Computed values

PBEsol run on (001) surface of Si after adding 2 N and 2 H (structure ID 86503f) finished: energy relative to the starting structure = 0.42 eV